Computed values

TiNb$_5$ (Cmmm) / r2SCAN / density of states within about 0.2 eV of the Fermi level: 1.461 states/eV per atom
MgSiO3 post-perovskite (Cmcm), Pd substituting for Mg, 1 in 12 / r2SCAN / substitution energy: 6.98 eV
FrTl$_3$I$_4$ (Cmmm), Zn substitutional on Tl (site 1 of 2), 1 in 12 / r2SCAN+rVV10 / net spin moment of the cell: 1 μB / largest spin moment on one atom: 0.513 μB
MoIr$_2$ (001) (I4$_1$/amd), 17.3 Å film / vdW-DF-cx (remark: doubtful: it includes the strain energy of another functional's geometry) / surface energy: 4.04 J/m²
KMoPO$_5$Cl (100) (P4/nmm), 6.4 Å film / PBEsol / surface energy: 0.16 J/m²
GaSb (R-3m) / PET-MAD-S 1.6 (machine-learned potential) / volume: 29.1 Å³ per atom
ScV$_2$B$_6$ (10$\bar{1}$0) (P6/mmm), 4.5 Å film / HSEsol / work function: 5.37 eV
Sc$_2$O (110) (I4$_1$/amd), 10.8 Å film / HSE06 / calculated band gap: 0.00 eV